Simulation summary

compound  symmetry  system  measured  functional  theoretical lowest direct bandgap [eV]
orthorhombic MgCd2ZnSe4  #38  -3.6% [100] uniaxial strain, lateral dimensions fixed  -  LDA  0.782
tetragonal BaCaZr2O6  #123  P4/mmm (form 1) before relaxation  -  HSE06@PBE  5.211
tetragonal TaO2H  #123  constrained to the TaO2F lattice  -  GGA-PBEsol  1.514
trigonal WMo3S3Se5  #156  biaxially strained by +0.8% in the (0001) plane  -  PBE+D3(BJ)  1.379
orthorhombic zinc metasilicate  #72  -  -  GLLB-SC  6.640
trigonal Te  P3121  -  band gap = 0.32 eV (298 K)  r2SCAN+rVV10  0.294
tetragonal LaScAl2O6  #123  at a pressure of 5 GPa  -  MS2  2.907
orthorhombic LaLuAl2O6  #44  constrained to the LaScAl2O6 lattice  -  r²SCAN  5.079